W(s) formation from W(CH3)6(g) and 3 N2H4(g) with 6 HCN(g) and 12 H2(g) as by-products by optB88-vdW//rev-vdW-DF2 (remark: this method missed its lab check, putting depositions too far uphill) → reaction energy from total electronic energies 5.93 eV, ΔrG at 200 °C, pi = 1 bar for every gas -5.45 eV, ΔrG at 300 °C, pi = 1 bar for every gas -7.26 eV, ΔrG at 400 °C, pi = 1 bar for every gas -9.10 eV